First-principles data

Crystal & Space group & Method & Colour CIELAB (L*) & Colour CIELAB (a*) & Colour CIELAB (b*) & Colour CIELAB (C*) \\
\hline
monoclinic Pt$_2$RhLa$_2$Ca$_2$ & C2/m & r2SCAN & 73 & 1 & 1 & 2 \\
C15 ZrCo2 & Fd-3m & r2SCAN & 81 & 1 & -1 & 2 \\
IrPt2Al3 & P4/mmm & r2SCAN & 73 & 2 & 0.00 & 2 \\
orthorhombic Ir$_5$Rh$_4$ & Immm & r2SCAN & 91 & -1 & 1 & 1 \\
hexagonal ZnHf$_2$N & P6$_3$/mmc & r2SCAN & 77 & 5 & -1 & 5 \\
La4GaSeS2 & P2/m & r2SCAN+rVV10 & 63 & 7 & 9 & 12 \\
rhombohedral SnGaSe & R$\bar{3}$m & r2SCAN+rVV10 & 64 & -2 & 3 & 4 \\
tetragonal ZrHfGe$_2$Sb$_2$ & P4mm & r2SCAN & 76 & 1 & -2 & 2 \\
CuIn4 & I4/mmm & r2SCAN & 94 & -1 & 0.00 & 1 \\
orthorhombic Zn$_5$PtPd$_6$ & Immm & r2SCAN & 81 & 0.00 & 3 & 3 \\
Ti5TaOs4 & P4/mmm & r2SCAN & 79 & 0.00 & -4 & 4 \\
monoclinic Sn$_4$Rh$_2$La$_3$ & C2/m & r2SCAN & 74 & -1 & 2 & 3 \\
monoclinic SnIn$_4$ & C2/m & r2SCAN & 95 & 0.00 & 0.00 & 0.00 \\
monoclinic InPt$_2$Mg$_2$ & C2/c & r2SCAN & 78 & 1 & 2 & 2 \\
tetragonal Al$_5$IrCa & P4/mmm & r2SCAN & 83 & -4 & 11 & 11 \\
trigonal Sn$_4$In$_2$Zn$_2$Ba$_3$ & P$\bar{3}$m1 & r2SCAN & 75 & -1 & 1 & 2 \\
PtPb2 & I4/mcm & r2SCAN & 84 & 0.00 & 3 & 3 \\
tetragonal Zn$_4$Pt$_3$PdBa$_2$ & P$\bar{4}$m2 & r2SCAN & 77 & 7 & 3 & 8 \\
V2FeNi9 & P4/mmm & r2SCAN & 86 & 0.00 & 0.00 & 0.00 \\
hexagonal Ir$_6$CrMo & P$\bar{6}$m2 & r2SCAN & 83 & -2 & -2 & 2 \\
tetragonal Ga$_4$Zn$_3$MgSr$_2$ & P$\bar{4}$m2 & r2SCAN & 77 & -2 & -2 & 2 \\
orthorhombic Sn$_4$Pt & Ccce & r2SCAN & 85 & 0.00 & -1 & 1 \\
orthorhombic Zn$_2$Co$_4$Mn & Cmmm & r2SCAN & 82 & 0.00 & 6 & 6 \\
tetragonal Ga$_6$InZn & P4/mmm & r2SCAN & 97 & 0.00 & 0.00 & 0.00 \\
orthorhombic SnGa$_2$Nb$_5$ & Fmmm & r2SCAN & 78 & 0.00 & 1 & 1 \\
monoclinic PaTl$_2$K$_3$Se$_6$ & C2/m & r2SCAN+rVV10 & 56 & -1 & 1 & 1 \\
ScZrNi & Pnma & r2SCAN & 74 & 1 & 0.00 & 1 \\
orthorhombic AlCuRu & Cmmm & r2SCAN & 79 & 1 & 3 & 3 \\
Hf6Ga2Al & P-62m & r2SCAN & 79 & -9 & 9 & 13 \\
BaSn2Sb2 & R-3m & r2SCAN+rVV10 & 74 & 1 & -3 & 3 \\
NbMoNi6 & Pmm2 & r2SCAN & 83 & 1 & -3 & 3 \\
YHf2In4 & I4/mmm & r2SCAN & 76 & -2 & 0.00 & 2 \\